Computed values

M06-SX predicts that bismuth at the sulfur position (site 4 of 5) in monoclinic ordered Mg0.125Zn0.875S0.625Te0.375 (Cm) (1/10 substitution) has a computed largest E_g near the Fermi energy of 0.769 eV, a computed E_gap (HOMO-LUMO) of 0.737 eV, a net spin magnetisation per cell of 1 Bohr magnetons and a largest atomic spin magnetic moment of 0.304 Bohr magnetons.